Calculated properties

Nd2PdGa12 (space group P4/nbm) was studied in r²SCAN, where its formation energy per atom equals -0.47 eV per atom. Within r²SCAN+rVV10, Ra2MgBr6 (space group P21/c, No. 14) is found to have a formation energy per atom of -2.24 eV per atom. Within r²SCAN, Ba2YF7 (space group Pnma, No. 62) is found to have a formation energy per atom of -4.22 eV per atom. Within r²SCAN, SrAg2Ta2O7 (space group Immm, No. 71) is found to have a formation energy per atom of -2.45 eV per atom. Ti3VPt12 (space group P4/mmm, No. 123) was studied in r²SCAN, where its formation energy per atom equals -0.82 eV per atom. Within r²SCAN, Pd8AuBi2 (space group C2/m, No. 12) is found to have a formation energy per atom of -0.18 eV per atom. LaYScZn (space group P4mm) was studied in r²SCAN, where its formation energy per atom equals -0.16 eV per atom. Y7Sc (space group Fm-3m, No. 225) was studied in r²SCAN, where its formation energy per atom equals 0.08 eV per atom. Within r²SCAN, YAuIn2 (space group Cmcm, No. 63) is found to have a formation energy per atom of -0.63 eV per atom. Within r²SCAN, MnFeZn6 (space group P4/mmm, No. 123) is found to have a formation energy per atom of -0.06 eV per atom. Within r²SCAN, Hf2Ni2Ir2ZnAl (space group P-4m2) is found to have a formation energy per atom of -0.73 eV per atom. ordered La3GeSe1.5S0.5 (space group C2/m, No. 12) was studied in r²SCAN+rVV10, where its formation energy per atom equals -1.93 eV per atom. Ra2HIO6 (space group Cm, No. 8) was studied in r²SCAN, where its formation energy per atom equals -1.70 eV per atom. Ca6Ag16N (space group Im-3m, No. 229) was studied in r²SCAN, where its formation energy per atom equals -0.31 eV per atom. TiMn2Rh3 (space group Cmmm, No. 65) was studied in r²SCAN, where its formation energy per atom equals -0.68 eV per atom. C18H16O4S2 (space group P-1, No. 2) was studied in r²SCAN+rVV10, where its formation energy per atom equals -0.14 eV per atom. YPdAgSi2 (space group I-4m2, No. 119) was studied in r²SCAN, where its formation energy per atom equals -0.69 eV per atom. Experimentally, Co2Al5 (P63/mmc) has a formation enthalpy of -70 kcal/mol (298 K). Co2Al5 (space group P63/mmc, No. 194) was studied in r²SCAN, where its formation energy per atom equals -0.41 eV per atom. Within r²SCAN, Cu3SnF8 (space group C222, No. 21) is found to have a formation energy per atom of -1.89 eV per atom. Ba4AsSBr2 (space group P2/m, No. 10) was studied in r²SCAN+rVV10, where its formation energy per atom equals -2.05 eV per atom. TbRuGa3 (space group Pm-3m, No. 221) was studied in r²SCAN, where its formation energy per atom equals -0.64 eV per atom. MgNi6Zn6 (space group Immm) was studied in r²SCAN, where its formation energy per atom equals -0.17 eV per atom. Within r²SCAN+rVV10, HgGaAlTe4 (space group I-4, No. 82) is found to have a formation energy per atom of -0.40 eV per atom. Within r²SCAN, LiYSc4S8 (space group R3m, No. 160) is found to have a formation energy per atom of -2.13 eV per atom.